Calculated properties

monoclinic RhYNa2O4 in P2/m; r2SCAN; formation energy from the elements -2.15 eV per atom